Simulation summary

- YCrO4 (P2_1/c, No. 14): r²SCAN+U electron mass (at 8° from c) 3.1 m_e, electron mass (along b) 4.7 m_e, electron mass (at 8° from the normal to the bc plane) 16 m_e
- Rb4Ce3NpS8 (R-3m, No. 166): r²SCAN+rVV10 electron mass (in the ab plane) 0.86 m_e, electron mass (along c) 0.88 m_e
- Pb4Zr3TiO12 (Cm): r²SCAN electron mass (at 22° from [101]) 0.87 m_e, electron mass (along b) 0.92 m_e, electron mass (at 29° from [10−1]) 1.1 m_e
- In2TiCl5 (Cm, No. 8): r²SCAN+U+rVV10 electron mass (at 6° from c) 4.1 m_e, electron mass (at 6° from the normal to the bc plane) 10 m_e, electron mass (along b) 11 m_e
- SnGeSe2 (Pmn2_1, No. 31): r²SCAN+rVV10 electron mass (along c) 0.24 m_e, electron mass (along a) 0.38 m_e, electron mass (along b) 0.47 m_e
- Cs2Be2S3 (C2/c, No. 15): r²SCAN+rVV10 electron mass (at 16° from the normal to the bc plane) 1.0 m_e, electron mass (along b) 1.2 m_e, electron mass (at 16° from c) 1.4 m_e
- TaIrS4 (Pmn2_1, No. 31): r²SCAN+rVV10 electron mass (along a) 0.40 m_e, electron mass (along b) 7.4 m_e, electron mass (along c) 15 m_e
- CuCdNp2O8 (Cmmm, No. 65): r²SCAN electron mass (along b) 1.7 m_e, electron mass (along a) 2.1 m_e
- K2ThBr2Cl4 (I4/mmm): r²SCAN+rVV10 electron mass (in the ab plane) 9.1 m_e, electron mass (along c) 8.9 m_e
- Ti3O5(SeO3) (P1): r²SCAN electron mass (at 12° from [1−1−1]) 1.4 m_e, electron mass (at 5° from [1−11]) 2.5 m_e, electron mass (at 18° from [110]) 3.9 m_e
- C16H24N2NiO14S2 (P-1, No. 2): r²SCAN+rVV10 electron mass (at 13° from the normal to the bc plane) 3.9 m_e, electron mass (at 4° from b) 7.6 m_e
- KCeGeS4 (P2_1, No. 4): r²SCAN+rVV10 electron mass (along b) 14 m_e
- Sr3Mo2N6 (Imm2, No. 44): r²SCAN electron mass (along a) 0.26 m_e, electron mass (along c) 1.3 m_e
- MoO2F2 (Pmc2_1, No. 26): r²SCAN+rVV10 electron mass (along c) 0.57 m_e, electron mass (along b) 2.0 m_e
- FeTi2O2(PO4)2 (P2_1/c, No. 14): r²SCAN+U electron mass (along b) 4.4 m_e, electron mass (at 16° from the normal to the ab plane) 7.6 m_e, electron mass (at 16° from a) 17 m_e
- YVSe4 (P-1, No. 2): r²SCAN+rVV10 electron mass (along b) 1.0 m_e, electron mass (at 3° from the normal to the bc plane) 2.7 m_e